DFT results

1. amorphous InGaZnO4, 12 O atoms (those within 4 Å of the defect) at an O vacancy (charge 0; the missing O was bonded to 2 In and 2 Zn; nearest metals In at 1.4 Å, Zn at 1.8 Å, In at 2.4 Å, Zn at 2.8 Å and In at 3.8 Å): r2SCAN (remark: not checked against measurements; a learned potential made the glass) mean O 1s binding energy shift in the initial-state approximation, relative to the same atoms without the defect -0.01 eV